Simulation summary

Q: What does r²SCAN give for Sc2Se2S [C2/m]?
A: The m* (hole polaron) is 0.68 m0.